GdCrO3 (space group Pnma) was studied in r²SCAN+U, where its magnetic moment equals 0.00 μB/atom. Cr3WO8 (space group P2) was studied in r²SCAN+U, where its magnetic moment equals 0.67 μB/atom. Within r2SCAN, hcp TcH is found to have a cell volume per atom of 8.0 Å³/atom. Within r²SCAN+U+rVV10, SrMnI4 (space group I41/a) is found to have a cell volume per atom of 38.9 Å³/atom. TlCuF3 (space group Pm-3m) was studied in r2SCAN, where its maximum atomic magnetic moment μ_max equals 0.77 Bohr magnetons, its μ_0M equals 0.17 T, its absolute spin polarisation at the Fermi level equals 100 % and its E(lowest non-FM order) − E(FM) equals 19 meV per magnetic atom. Within r²SCAN+rVV10, P (space group Pm-3m) is found to have an E_hull (compound itself excluded from the hull) of 107 meV/atom. Within r²SCAN+rVV10, ScZr2Br2Cl5 (space group C2) is found to have an E_f of -2.04 eV/atom. Ag3NbSe4 (space group P-43m) was studied in HSE06, where its theoretical energy gap equals 2.18 eV. Within r2SCAN, Ta2H (space group R3) is found to have a ρ_calc of 15.31 g/cc, an E_hull (compound itself excluded from the hull) of 117 meV/atom, a cohesive energy (E_coh) of 6.15 eV/atom and an electronic density of states at the Fermi level N(E_F) of 0.37 per eV per atom. LiVN2 (space group R-3m) was studied in r2SCAN, where its cell volume per atom equals 8.7 Å³/atom. Within r²SCAN+D4, CCl4 phase III is found to have a ρ_calc of 2.04 g/cc and an E_hull (compound itself excluded from the hull) of -35 meV/atom. Within r²SCAN+U, monoclinic Sr2FeWO6 is found to have an E_f of -2.68 eV/atom. Within r2SCAN, MnFe(BO3)(CO3) (space group P2/c) is found to have a cell volume per atom of 9.4 Å³/atom. Within r2SCAN, Mg(CN)2 (space group P-3m1) is found to have a magnetic moment of 0.00 μB/atom. Within PBE, TaON (space group Pca21) (spin-unpolarized) is found to have a ρ_calc of 11.02 g/cc and a cohesive energy (E_coh) of 7.36 eV/atom. KCaMnO4 (space group Fdd2) was studied in r2SCAN, where its ρ_calc equals 3.13 g/cc, its E_hull (compound itself excluded from the hull) equals 24 meV/atom and its cohesive energy (E_coh) equals 4.80 eV/atom.